First-principles data

RhAl (rhodium aluminide) [P2₁3] was studied in BEEF-vdW, where its calculated band-gap energy equals 0.00 eV.
Al₃Mn₄Hf₂ [P-3m1] (FM state) was studied in DFT (LDA), where its calculated band-gap energy equals 0.00 eV.
MoTa₇ [P4/mmm] ((001) biaxial strain, ε = +1%) was studied in DFT-r2SCAN, where its calculated band-gap energy equals 0.00 eV.
CdNi₂Sc [Fm-3m] was studied in DFT-HSE06, where its calculated band-gap energy equals 0.00 eV.
Within PBEsol+DMFT, TaCo [Pm-3m] (-3% biaxial strain in the (001) plane, other dimensions held) (remark: not the ground state) is found to have a calculated band-gap energy of 0.00 eV.
Within DFT-HSE06, Sn₃F₈ (tritin octafluoride) [P2₁/c] is found to have a calculated band-gap energy of 4.46 eV.
Ta₄MgCaO₁₀ [Amm2] was studied in DFT-PBEsol (remark: doubtful: the gap is so narrow that the bands may be crossed or inverted), where its calculated band-gap energy equals 0.11 eV.
CI₄ (carbon tetraiodide) [I-42m] (-1.6% uniaxial strain parallel to [110]) was studied in rev-vdW-DF2, where its calculated band-gap energy equals 0.64 eV.
AlNbO4 [P21212] (+0.5% biaxial strain in the (100) plane) was studied in DFT-PBEsol, where its calculated band-gap energy equals 2.26 eV.
In₂Ni₃Pd₂ [C2/m] was studied in DFT-HSE06, where its calculated band-gap energy equals 0.00 eV.
Al₃Co₆Y₂B [P-6m2] (lattice parameters set to Y₂Ir₆Al₃B values) was studied in PBEsol+DMFT, where its calculated band-gap energy equals 0.00 eV.
Within v2-sregTM, B2 RuTi [Pm-3m] (-1.5% uniaxial strain parallel to [111]) is found to have a calculated band-gap energy of 0.00 eV. When unstrained RuTi (B2, Pm-3m) is measured, the band gap is 0 eV (a metal, no gap).